Calculated properties

amorphous Hf2Si2O5N2, reaction Hf-O + H2 → Hf-H + H-O of one molecule with one Hf-O bond, at one 2.21 Å bond picked for a low transition state, with the attacked Hf bonded to 6 O, and the leaving O to 3 Hf at angles of 99° and 137° to the bond, at the transition state; r2SCAN+rVV10 (remark: a learned potential made the glass; other bonds change too; the attacked bond doesn't fully break; a higher saddle may lie on the way); attacked-Hf Bader charge 2.56 e; Bader charge on the leaving O atom -1.25 e; Bader charge on the attacking H atom of the molecule -0.43 e; transferred-H Bader charge 0.42 e